Sc7HfAg4Ga4 in P-43m by r2SCAN => calculated band gap 0.00 eV